Computed values

Sr2MgI6 [C2/m] by rVV10 → hole mass (harmonic mean over directions) 0.659 m_e, shear modulus (Hill average) 6.09 GPa, Young's modulus (Hill average) 16.05 GPa, Poisson's ratio (Hill average) 0.319
ZrSi5C6 [R3] by LAK → hole mass (harmonic mean over directions) 1.028 m_e
MgZrIrTl [F-43m] by SG4 → hole mass (harmonic mean over directions) 0.495 m_e, shear modulus (Hill average) 37.56 GPa, Young's modulus (Hill average) 103.4 GPa, elastic constant C11 152.6 GPa, elastic constant C12 132.5 GPa
ordered CaCd0.5Zn1.5Te3 [P3m1] by PBEsol+D3 → hole mass (harmonic mean over directions) 0.299 m_e
Li3YAs2 [P-3m1] by r2SCAN → hole mass (harmonic mean over directions) 0.286 m_e
Ge2O3 [R-3] by r²SCAN+rVV10 → hole mass (harmonic mean over directions) 0.680 m_e, highest zone-centre vibration of the computed cell 719.0 cm⁻¹
BiSbTe2Br2 [Pm] by optB88-vdW → hole mass (harmonic mean over directions) 0.965 m_e, shear modulus (Hill average) 13.25 GPa, Young's modulus (Hill average) 33.58 GPa, Poisson's ratio (Hill average) 0.267
RbKSb2F8 [C2] by PBEsol (remark: doubtful) → hole mass (harmonic mean over directions) 4.469 m_e
TiSi4C5 [I-4] by r2SCAN (remark: doubtful) → hole mass (harmonic mean over directions) 1.187 m_e
MgScNO [Pmma] by PBEsol → hole mass (harmonic mean over directions) 0.552 m_e, shear modulus (Hill average) 62.12 GPa, Young's modulus (Hill average) 162.7 GPa, Poisson's ratio (Hill average) 0.310, longitudinal speed of sound in a polycrystal 8.186 km/s
Rb4MgP2 [R-3m] by PBEsol → hole mass (harmonic mean over directions) 2.114 m_e, shear modulus (Hill average) 6.76 GPa, Young's modulus (Hill average) 17.61 GPa, elastic constant C11 25.89 GPa, elastic constant C12 9.76 GPa
ordered CuGa0.5Al0.5Te2 [I-4] by r2SCAN → hole mass (harmonic mean over directions) 0.247 m_e